DFT results

Compound	Case	Theory	Remark	Intrinsic activation energy (adsorbed state to transition state) [eV]	ΔETS (vs. separated reactants) [eV]	Reverse barrier from the adsorbed products [eV]	Overall energy barrier including desorption (largest rise from any state to a subsequent one) [eV]
α-cristobalite SiO2(101) with a single-silanol surface concentration of 4.9 × 10¹⁴ cm⁻²	reaction Mg-O-H* + Sn(NMe2)4 → Mg-O-Sn(NMe2)3* + HNMe2 (next cycle's ligand exchange; following O-H* + MgCp2 → O-Mg(C5H5)* + CpH and then O-Mg(C5H5)* + H2O → O-Mg(OH)* + CpH; the grafted Mg is bonded to two O and one OH of the surface), 1.63 nm² cell	r²SCAN+rVV10	this method missed its lab check on barriers; a barrierless path may exist; the reference surface relaxed to a lower form; the starting fragment isn't quite the equation's	0.19	-1.95	0.69	1.08